DFT results

| crystal | symmetry | system | functional | remark | highest optical phonon frequency at Γ [cm⁻¹] |
|---|---|---|---|---|---|
| Mg2Hg2Se3Te | R3m | +2% biaxial strain in the (11-20) plane, other dimensions held | MACE-MPA-0 (machine-learned potential) | without LO-TO splitting | 275 |
| ZrK₂Cl₂I₄ | No. 12 | - | r2SCAN+D3(BJ)-ATM | without LO-TO splitting | 317 |
| Ta2NbWS6 | R3 | - | GGA-PBEsol | without LO-TO splitting | 451 |
| TaVCrRu intermetallic | No. 99 | - | HSEsol | without LO-TO splitting | 373 |
| manganese cobalt iron nitride (MnCo₂FeN) | No. 123 | - | PET-OMat-S (machine-learned potential) | without LO-TO splitting | 591 |
| H₄GeNCl₃ | No. 146 | - | MACE-MPA-0+D3(BJ) (machine-learned potential) | without LO-TO splitting | 3267 |
| trizirconium tetranitride (Zr₃N₄) | No. 166 | -1.6% biaxial strain parallel to (0001) | GGA-PBEsol | without LO-TO splitting | 706 |
| Mo₆IrAl intermetallic | No. 200 | - | PET-MAD-S 1.6 (machine-learned potential) | without LO-TO splitting | 320 |
| TiZr₅ intermetallic | No. 12 | - | HISS | doubtful: it relaxed to a cell whose proportions differ from the given one's by over 8%; without LO-TO splitting | 234 |
| yttrium gallium aluminum nitride (YGa₂AlN₄) | No. 25 | fixed ScGa₂AlN₄ cell | r²SCAN | without LO-TO splitting | 798 |
| B2PAs | P-4m2 | +1.5% biaxial strain in the (100) plane, other dimensions held | GFN1-xTB (tight binding) | without LO-TO splitting | 721 |
| Ir4Ni | R-3m | - | PET-OMat-S (machine-learned potential) | without LO-TO splitting | 252 |
| cesium magnesium bismuth bromide (CsMgBiBr₆) | No. 149 | - | PET-OMat-S (machine-learned potential) | without LO-TO splitting | 225 |
| ZrIn₃ intermetallic | No. 139 | - | HSEsol | without LO-TO splitting | 193 |
| indium gallium aluminum arsenide (InGaAlAs₃) | No. 25 | - | r²SCAN | without LO-TO splitting | 365 |
| lead germanide (PbGe₇) | No. 121 | - | PET-OMat-S (machine-learned potential) | without LO-TO splitting | 260 |
| ordered Ga₀.₂Al₀.₈P | No. 82 | - | r²SCAN | without LO-TO splitting | 443 |
| ordered Rb₀.₅Cs₀.₅CdAs | No. 164 | fixed RbCsZn₂As₂ cell | GGA-PBEsol | without LO-TO splitting | 272 |
| Ni₂TaAl₃ intermetallic | No. 65 | fixed Ti₂TaAl₃ cell | HSE | without LO-TO splitting | 306 |
| hafnium gold silicide (HfAu₄Si) | No. 65 | - | GGA-PBEsol | without LO-TO splitting | 149 |
| Li₃Sn intermetallic | No. 225 | 3 GPa | HSEsol | without LO-TO splitting | 404 |
| Ta4Ru3 | P6/mmm | - | PET-OMat-S (machine-learned potential) | without LO-TO splitting | 270 |
| HfNi₆Sn intermetallic | No. 123 | - | GGA-PBEsol | without LO-TO splitting | 252 |
| bismuth oxyselenide (Bi₂O₂Se) | No. 139 | +3% shear deformation between [001] and [110] | AM05 | without LO-TO splitting | 442 |